First-principles data

AlB2N2P (I-4m2), -3.6% [100] uniaxial strain
functional: DFT-LDA
volume: 8.9 Å3/atom

Sn3STe2 (P-3m1)
functional: GGA-PBE
volume: 29.8 Å3/atom